{"formula": "dried amorphous SiO2, with strained, exposed Si and 1.4 free OH per nm²", "case": "C atom (bonded to H, N and C, and to Si of the surface) of intact adsorbed pyrrole, coverage 0.69 per nm²", "xc": "HSE06 ΔSCF on r2SCAN+rVV10 geometries", "remark": "not checked against measurements; one small patch, and a learned potential made the glass; the surface is metastable, as it has a lower form", "core-level C 1s binding-energy shift (relative to C bonded to H, N and C in gaseous pyrrole) [eV]": 1.34}